DFT results

## AlB3N4 in P-43m, Si substituting for B, 1 in 12
DFT (r2SCAN) results
lattice constant a: 3.861 Å
average nearest-neighbor distance at the 4-coordinate dopant site: 1.749 Å
change in cell volume per atom: 2.972 %